Computed values

[binary-encounter-Bethe (BEB) theory on G0W0 levels//ωB97X-D3(BJ)] gaseous SiHEt2, name: diethylhydridosilicon (remark: not checked against measurements): electron energy at the peak of the ionization cross section = 67 eV
[r2SCAN meta-GGA] AuAl2 (Fm-3m), S trapped at a vacancy of Au (remark: not checked against measurements; the lowest interstitial has a host atom off its site, which may take a high barrier to reach; in the undisturbed crystal it would dissolve less, bind to vacancies more strongly and perhaps move faster): log10 of the vacancies per host atom needed to trap half of the S (100 °C) = -46.7, log10 of the vacancies per host atom needed to trap half of the S (400 °C) = -26.2, log10 of the vacancies per host atom needed to trap half of the S (800 °C) = -16.7
[r2SCAN meta-GGA] amorphous ternary oxide containing gallium and zinc in a mole ratio of 1 to 2, Zn atom (bonded to 3 O and 1 H; to 4 O without the defect; 1.73 Å from the defect) at an O vacancy with one H 4.0 Å away (charge -1; as H on metal; the missing O was bonded to 1 Ga and 2 Zn; the metals nearest to the vacant site are Zn at 1.4 Å, Zn at 1.7 Å, Ga at 2.1 Å, Ga at 3.1 Å and Zn at 3.2 Å) (remark: not checked against measurements; a learned potential made the glass; metals trap two of the electrons, and in HSE06 such forms are almost never as stable as charge +1; without the cell's charged background, about 0.2 eV higher per unit of positive charge; with the core hole its sign may differ): initial-state Zn 1s binding-energy shift (relative to its element's mean in the defect-free film) = 0.78 eV, initial-state Zn 1s binding-energy shift (relative to the same atom without the defect) = 0.87 eV
[r2SCAN meta-GGA] Al2O3 (R-3c), cleavage on the (10-14) plane, corundum-type structure, a cut that shares one atomic plane's atoms between the two sides, with O outermost on both sides (remark: this cut was chosen for its relaxed work, and a flat one may break fewer bonds; on a k-mesh that may miss the band edges): calculated band gap (rigidly separated, far apart) = 0.00 eV
[PBE0-D3(BJ) on r²SCAN+rVV10 geometries] amorphous-phase Si2N2O, reaction Si-O + CH3OH → Si-OCH3 + H-O of one molecule with one Si-O bond, one bond chosen as representative, 1.61 Å long, coordination 3 O + 1 N at the attacked Si and 2 Si at the leaving O, angle at that O 114° (remark: a learned potential made the glass; the attacked bond doesn't fully break): calculated gap of the cell at Γ (at the transition state) = 5.10 eV, calculated gap of the cell at Γ (in the product) = 5.13 eV
[ωB97X-D3(BJ)] gaseous SiCpH2⁻, singlet, anion of: (cyclopentadienyl)dihydridosilicon: Hirshfeld charge on the Si atom = -0.20 e, Hirshfeld charge on the cyclopentadienyl ligand = -0.48 e, Hirshfeld charge on each lone H on the central Si = -0.16 e
[PBEsol ΔSCF on r²SCAN+rVV10 geometries] In2O3(111) (bixbyite, clean surface), Cl atom (bonded to 2 In of the surface) of reacted TiCl4 (split into Cl3Ti (on In and O) and Cl (on In)), surface coverage 0.56 nm⁻² (remark: its lab check passed, but had no case like this; other products may be lower): core-level Cl 2p3/2 binding energy (from the vacuum level of the adsorbate-free surface, calibrated to one measured line) = 203.57 eV
[r2SCAN meta-GGA] lead zirconate titanate 50/50 (Pb2ZrTiO6) (R3m, rhombohedral), Co_i center (remark: this charge state isn't settled): distance from the Co atom to its nearest neighbour, O (charge +7) = 1.76 Å, distance from the Co atom to its nearest neighbour, O (charge +5) = 1.80 Å, distance from the Co atom to its nearest neighbour, O (charge +3) = 1.85 Å, distance from the Co atom to its nearest neighbour, O (charge +2) = 1.93 Å, distance from the Co atom to its nearest neighbour, O (charge +1) = 2.07 Å, distance from the Co atom to its nearest neighbour, O (charge 0) = 2.05 Å
[r2SCAN meta-GGA] zirconium(IV) silicate (ZrSiO4) (I4_1/amd, tetragonal), Ga_Si center: Bader charge of the Ga atom (defect charge -1) = 1.97 e
[HSE06 hybrid DFT] low quartz (silicon(IV) oxide), Zr_Si-Ga_Si associate, charge 0, spin 1/2, about C1 symmetry, nucleus: O with 1 Si at 1.61 Å and 1 Ga at 1.80 Å, 2.46 Å from the atom with the most spin (remark: HSE06, which gave the structure, may spread the hole too far): net p spin on the atom (in its PAW sphere) = 0.146 electrons
[rev-vdW-DF2] adsorbed TiF4 on the silicon-terminated (111) surface of C54-phase TiSi2 already bearing 13.2 fluorine adatoms per square nanometer, simulation cell of 1.36 nm² in the surface plane (remark: the surface itself rearranges; the layer rearranges into a lower form than its reference; an adsorbed state may be short-lived; the layer has a lower arrangement that the search missed; the search may have missed a lower arrangement of the layer; may include a further rebuilding of the surface; the layer is metastable): net Bader charge on the adsorbate = 0.00 e, work function change on adsorption = -0.06 eV, highest harmonic wavenumber of the adsorbate = 778 cm-1
[r²SCAN+rVV10] bare Ru(0001), gain peak (mostly the rock of CH3 bonded to N; the higher in wavenumber of 2 such) in the infrared difference spectrum (after less before, reacting groups only, field normal to the surface, 20 cm-1 line width) of the step Ti(NMe2)4 → Ti(NMe2)3* + NMe2*, 1.0 nm² cell (remark: not checked against measurements; the product may have lower forms): infrared intensity gained (per cell, as that of one line of the same height) = 7.9 km/mol
[binary-encounter-Bethe (BEB) theory on G0W0 levels//ωB97X-D3(BJ)] gaseous MoCl3(PMe3), name: trichloro(trimethylphosphine)molybdenum (remark: not checked against measurements; a ground state's spin is unsure): total electron-impact ionization cross section at 50 eV = 28.9 Å², total electron-impact ionization cross section at 70 eV = 29.9 Å², total electron-impact ionization cross section at 100 eV = 28.5 Å², total electron-impact ionization cross section at 200 eV = 22.0 Å², total electron-impact ionization cross section at 500 eV = 12.6 Å², total electron-impact ionization cross section at 1000 eV = 7.55 Å²
[r²SCAN+rVV10] amorphous-phase Sc2O3, one triplet O2 molecule, in the limiting constriction of one cell, whose centre lies 1.96 Å from the nearest atom of the undistorted network, shortest contact 2.02 Å for O···O (remark: a learned potential made the glass; bonds of the glass change; the search can miss sites where the gas takes an electron or reacts; for the intact gas, which may also react with the glass; the gas is partly an ion, which semilocal DFT favours; some of the gas's spin passes to the glass; a lower path may be missing): length of the hop over the barrier = 0.9 Å, largest net move of an atom of the glass in the hop over the barrier = 1.3 Å, barrier of that single hop from its shallower side (at coarser settings) = 0.14 eV, barrier of that single hop from its deeper side (at coarser settings) = 1.58 eV
[rev-vdW-DF2] RhF4* → RhF3* + F* on C-precovered Al/Rh-terminated RhAl(110) (7.9 C/nm²), simulation cell of 1.01 nm² in the surface plane (remark: this method puts whole depositions too far uphill; the surface itself rearranges; the layer rearranges into a lower form than its reference; a bond is so stretched that an adsorbate may be little more than its pieces; an adsorbed state may be short-lived; the layer rearranges into a higher form than its reference, and a lower one may exist; the layer has a lower arrangement that the search missed; may include a further rebuilding of the surface; the layer is metastable): reaction energy (each species adsorbed separately) = -1.86 eV
[ωB97M-V//ωB97X-D3(BJ)] gas-phase conversion of Hf(OH)3I to Hf(OH)4 via protonolysis by H2O with release of HI (remark: this method missed its lab check on transition metals' reaction enthalpies): reaction enthalpy at 298 K = 24.2 kJ/mol, Gibbs energy of reaction at 100 °C and 1 bar = 20.0 kJ/mol, Gibbs energy of reaction at 200 °C and 1 bar = 18.9 kJ/mol, Gibbs energy of reaction at 300 °C and 1 bar = 17.7 kJ/mol, Gibbs energy of reaction at 400 °C and 1 bar = 16.3 kJ/mol
[ωB97X-D3(BJ)] transition state of the gas-phase reaction Hf(CH3O)(MeCp)2(CH3) + cyclo[OSiH2OSiH2OSiH2] → Hf(OSiH2OSiH2OSiH2CH3)(CH3O)(MeCp)2, singlet path; second reactant: a molecular model of a siloxane ring of three Si; surface modeled: silica: magnitude of the imaginary frequency = 117 cm-1, total Hirshfeld charge on the first reactant's atoms = 0.14 e
[r²SCAN+rVV10//rev-vdW-DF2] dissociation of Ir(acac)3* into Ir(acac)2* and acac* on Ir(111) with 15.5 preadsorbed Zn atoms per nm², 1.61 nm² cell, acac: acetylacetonate (remark: the same calculation in rev-vdW-DF2 missed its lab check on clean surfaces' barriers; the clean surface was searched harder than the layer; it binds differently on the clean surface; the clean surface's value is doubtful): energy of the transition state less that on the clean surface, both relative to the gas = 2.66 eV
[DD-r²SCAN] wurtzite ZnO (P63mc), Te on O's site, net spin 1 μB at charge +1 and 0 μB at charge 0 (remark: from an extrapolated curve; such barriers missed their lab check, and real ones can be far lower): classical capture barrier from the configuration-coordinate curves (hole capture at charge 0) = 0.21 eV
[PBEsol ΔSCF on HSE06 geometries] HfO2/SiO2 gate stack on Si0.75Ge0.25(001) biaxially strained to Si, O atom (bonded to 2 Si at 1.65 to 1.67 Å with an angle of 138°; 2.4 Å from the defect's centre; 0.1 Å into the Si0.75Ge0.25 from the Si0.75Ge0.25/SiO2 interface at the channel's upper face) at a Si dangling bond (backed by one Ge, one O and one Si) with added Br (charge 0; 0.2 Å into the Si0.75Ge0.25 from the Si0.75Ge0.25/SiO2 interface at the channel's upper face) in a stack (remark: atoms' shifts narrowly missed their lab check; one small model of the interface; the alloy is an ordered stand-in; includes this model's interface dipole): core-level O 1s binding-energy shift (relative to the mean line inside the amorphous SiO2 on the channel's upper face without the defect) = -0.85 eV, initial-state part of the O 1s shift (relative to the mean line inside the amorphous SiO2 on the channel's upper face without the defect) = 0.28 eV, final-state (screening) part of the O 1s shift (relative to the mean line inside the amorphous SiO2 on the channel's upper face without the defect) = -1.13 eV
[PBEsol ΔSCF on r²SCAN geometries] 4H-carborundum, Se_C center, 4H polytype, charge +2, on the C site with 4 Si at 1.89 Å, atom: C with 4 Si at 1.84 to 1.90 Å, 3.2 Å from the defect (remark: such values missed their lab check): core-level C 1s binding-energy shift (relative to the same site in the perfect crystal) = 0.88 eV, core-level C 1s binding-energy shift (relative to the mean over C's sites in the perfect crystal) = 0.86 eV
[r²SCAN+rVV10] slab model of the antipolar orthorhombic Pbca Hf0.5Zr0.5O2 (100) surface (free-standing, 6 cation layers), (hkl) in the 10.0 × 5.2 × 5.1 Å cell setting, Hf/Zr ordered in alternate planes, in-plane εxx = εyy = -1.5%, no adsorbates (remark: not checked against measurements; it may have no barrier to the lower form; only metastable): surface energy (mean of both faces, relative to the equally strained crystal) = 2.3 J/m², energy relative to the bulk monoclinic (P21/c) phase without strain = 660.2 meV per cation, energy above the lowest structure found for this film = 133 meV per cation, magnitude of the difference between its faces' vacuum levels = 0.40 eV
[ωB97X-D3(BJ)] gaseous Pt(CH3N(CH3)NH)(MeCp)(CH3)2: dipole moment = 1.61 D
[RPBE ΔSCF on r²SCAN+rVV10 geometries] clean NiSi(010) surface (indexed in Pnma with b as the shortest axis), surface Ni atom (bonded to 5 Si, and to Cl of the adsorbate; 0.2 Å above the adsorbate-free surface's top heavy atom) beside reacted WCl5 (split into Cl4W (on Ni and Si) and Cl (on Si)), surface coverage 0.89 nm⁻² (remark: its lab check passed, but had no case like this; the thin slab distorts; the surface is metastable, as it has a lower form; its calibration, in a metal, may not carry over; other products may be lower): core-level Ni 2p3/2 binding energy (from the Fermi level, calibrated to one measured line) = 852.53 eV
[optB88-vdW//rev-vdW-DF2] Al(N(CH3)2)2Cl adsorbed on Al/Cu-terminated θ-CuAl2(101) (remark: the same calculation in rev-vdW-DF2 missed its lab check on binding energies): harmonic free energy of adsorption at 10 Pa (200 °C) = -0.98 eV, harmonic free energy of adsorption at 10 Pa (300 °C) = -0.67 eV, harmonic free energy of adsorption at 10 Pa (400 °C) = -0.35 eV
[HSE06 on r²SCAN geometries] R3m-phase InGaZnO4 doped on the Ga site at Ta/(Ta + Ga) = 11.1 at.% (1.4×10²¹ Ta atoms/cm³), non-SOC calculation, crystal with distinct Ga and Zn layers, ordered array of charge-neutral dopants, local symmetry Cs, undoped lattice constants from r2SCAN (remark: not checked against measurements; another form is close in energy, and other methods may prefer it): mean energy of the Ta d level in the conduction band (above the valence band edge) = 5.57 eV, bottom of the Ta d level in the conduction band (above the valence band edge) = 5.25 eV, top of the Ta d level in the conduction band (above the valence band edge) = 5.97 eV, filling of the Ta d level in the conduction band = 0.0 %, share on Ta of the Ta d level in the conduction band = 60 %
[harmonic transition-state theory on rev-vdW-DF2] reaction MoH2Cp2* → MoHCp2* + H* on Mo(110) precovered with 10.3 CO per nm², simulation cell of 1.75 nm² in the surface plane (remark: this method missed its lab check on clean surfaces' barriers; any barrier to entering the layer is left out; may be too fast, as any rise to the separated fragments isn't counted): log10 of the reaction probability per collision from the gas (300 °C, if the layer doesn't block it) = 0.0
[r2SCAN meta-GGA] niobium trialuminide (NbAl3) (I4/mmm, tetragonal), D0₂₂, ideal tension in [111], relaxed transverse and shear stresses (remark: past the first instability in r2SCAN): strain energy (at 30% tensile strain) = 531.1 meV/atom
[ωB97X-D3(BJ)] gas-phase adduct of Sn(CH3O)3Cl with CH3OH preceding protonolysis to Sn(CH3O)4 and HCl, spin singlet: H-Cl distance (bond that the reaction forms) = 2.98 Å, H-Cl Mayer bond order (bond that the reaction forms) = 0.00
[LC-ωPBE-D3(BJ)/SMD//B3LYP-D4] the aqueous cleavage of the Ga-N bond of [Ga(OH)3-NH2]⁻ (a cluster model of GaN in an alkali) by F⁻, 3 further explicit waters, etchant at 1 mol/L, a path on which the metal first binds the new group (remark: this method missed its lab check; continuum solvation is poor at so high a charge; the metal has fewer neighbors than in many solids, so may react far more easily than its film; the metal may hold too few waters; ωB97M-V's barriers on metals are below measured ones): Gibbs energy barrier at 25 °C (largest rise from the reactants or any minimum reached first) = 54.1 kJ/mol, log10 of the Eyring rate per bond in s⁻¹ (25 °C, 1 mol/L of etchant) = 3.3
[HSE06 hybrid DFT] monoclinic hafnium dioxide, H_i-Va_O associate, O site, CN = 3 (Hf), d_avg = 2.08 Å, M = 0 μB (q = +3), 1 μB (q = +2) (remark: one charge is never the lowest (negative U); the pair isn't bound at some charges; such energies were too low in their lab check): vertical emission energy if radiative (electron capture at charge +3) = 0.92 eV, vertical photoionization energy (electron release from charge +2) = 3.45 eV
[r2SCAN meta-GGA] hafnium(III) nitride (HfN) (Fm-3m, cubic), tensile axis ∥ [111], all other σij = 0 (remark: this method missed its lab check; in r2SCAN an instability sets in before the peak): ideal tensile strength (first peak of the true stress) = 100.1 GPa, ratio of the ideal strength to the Young's modulus = 0.289